DFT results

ωB97X-D3(BJ) predicts that gaseous GeH3(CF3)⁻ (doublet, anion of: (trifluoromethyl)germane) (remark: the ion is at best metastable) has a maximum Hirshfeld spin population ρ_s(H) of 0.20 and a Hirshfeld spin population on the CF3 ligand of 0.24.